Computed values

- amorphous oxide with a metal composition of In:Ga:Zn = 1:3:2, Zn atom (neighbours O at 2.01, 2.02, 2.06 and 2.23 Å; H at 1.78 Å; nearest metal In at 2.97 Å; 1.78 Å from the defect) at interstitial H (charge -1; as H on metal; nearest metals Zn at 1.8 Å, In at 1.9 Å, Ga at 2.7 Å, In at 3.2 Å and Ga at 3.2 Å): DFT-r2SCAN (remark: such values missed their lab check; a learned potential made the glass; usually not the lowest form at this charge) ⁶⁷Zn quadrupolar coupling constant C_Q 19.2 MHz, electric field gradient asymmetry parameter 0.47
- a-In-Zn-O (cation ratio In:Zn = 1:3), Zn atom (bonded to 4 O at 1.94 to 2.06 Å), pristine, quenched model 2: r²SCAN with semicore states (remark: such values missed their lab check; a learned potential made the glass) ⁶⁷Zn quadrupolar coupling constant C_Q -17.8 MHz
- amorphous Ga-Zn oxide (Ga:Zn = 1:2), Zn atom (bonded to 4 O; 2.81 Å from the defect) at interstitial H (charge +1; as a hydroxyl; nearest metals Zn at 2.5 Å, Zn at 2.7 Å, Zn at 2.8 Å, Ga at 2.8 Å and Ga at 3.1 Å): LAK on r²SCAN geometries (remark: such values missed their lab check; a learned potential made the glass; includes a lasting rearrangement of the glass) ⁶⁷Zn quadrupolar coupling constant C_Q -26.5 MHz
- InGaZnO<sub>4</sub> in the amorphous phase, Zn atom (neighbours O at 1.93, 1.96 and 1.98 Å; H at 1.80 Å; nearest metal Zn at 2.71 Å; 1.8 Å from the defect) at an O vacancy holding one H (charge +1; as H on metal; the missing O was bonded to 1 In, 1 Ga and 2 Zn; nearest metals Zn at 2.1 Å, Ga at 2.1 Å, In at 2.1 Å, Zn at 2.3 Å and Zn at 3.3 Å): DFT-r2SCAN (remark: such values missed their lab check; a learned potential made the glass) ⁶⁷Zn quadrupolar coupling constant C_Q 23.1 MHz, electric field gradient asymmetry parameter 0.32
- amorphous oxide with a metal composition of In:Ga:Zn = 1:1:4, Zn atom (bonded to 4 O; 2.53 Å from the defect) at an O vacancy holding one H (charge +1; as H on metal; the missing O was bonded to 1 In and 3 Zn; nearest metals Zn at 1.7 Å, Zn at 1.9 Å, In at 2.2 Å, Zn at 2.5 Å and Ga at 3.6 Å): LAK on r²SCAN geometries (remark: such values missed their lab check; a learned potential made the glass) ⁶⁷Zn quadrupolar coupling constant C_Q 26.8 MHz
- amorphous oxide with a metal composition of In:Ga:Zn = 3:1:2, Zn atom (bonded to 4 O at 1.90 to 2.00 Å), pristine, quenched model 1: HSE06 on r²SCAN geometries (remark: such values missed their lab check; a learned potential made the glass) ⁶⁷Zn quadrupolar coupling constant C_Q -21.2 MHz
- amorphous oxide with a metal composition of In:Ga:Zn = 3:1:1, Zn atom (bonded to 4 O; 3.40 Å from the defect) at an O vacancy holding one H (charge +1; as H on metal; the missing O was bonded to 3 In; nearest metals In at 2.0 Å, In at 2.1 Å, In at 2.2 Å, In at 3.2 Å and Ga at 3.6 Å): LAK on r²SCAN geometries (remark: such values missed their lab check; a learned potential made the glass) ⁶⁷Zn quadrupolar coupling constant C_Q 21.7 MHz
- a-Ga-Zn-O (cation ratio Ga:Zn = 1:5), Zn atom (bonded to 3 O; to 4 O without the defect; 1.63 Å from the defect) at an O vacancy holding one H (charge -1; as H on metal; the missing O was bonded to 4 Zn; nearest metals Zn at 1.4 Å, Zn at 1.6 Å, Zn at 1.8 Å, Zn at 2.2 Å and Zn at 3.6 Å): DFT-r2SCAN (remark: such values missed their lab check; a learned potential made the glass; metals trap two of the electrons, and in HSE06 such forms are almost never as stable as charge +1) ⁶⁷Zn quadrupolar coupling constant C_Q -10.9 MHz, electric field gradient asymmetry parameter 0.45